DFT-LDA predicts that B2 TiCu [Pm-3m, no. 221] has a net magnetic moment μ of 0.2 μ_B/atom. MACE-MPA-0 (machine-learned potential) gives ScInN<sub>2</sub> [P4/mmm, no. 123] (+2.25% [100]/[001] shear strain) (remark: without LO-TO splitting) a highest optical phonon frequency at Γ of 466 cm⁻¹.